formula & symmetry & system & functional & remark & result \\
\hline
ZnTe & - & platinum at an interstitial site (Ptᵢ), chemical potentials referenced to the elemental phases & HSE06 & a lower state may be missing; a hybrid suits this metal reservoir poorly; not checked against measurements & ΔHf (EF = E_VBM + Eg/2) 1.24 eV; stable charge state q at midgap EF 0.00 e; defect formation energy at the valence band maximum (q = +1) 1.03 eV; defect formation energy at the valence band maximum (q = 0) 1.24 eV \\
GaAl3P4 & P-43m & Cl on P's site, an ordered alloy, with the pure elements as reservoirs & HSE06 & not checked against measurements & ΔHf (EF = E_VBM + Eg/2) 0.89 eV; stable charge state q at midgap EF 2 e; defect formation energy at the valence band maximum (q = +2) -1.42 eV; defect formation energy at the valence band maximum (q = +1) 0.32 eV; defect formation energy at the valence band maximum (q = 0) 2.25 eV \\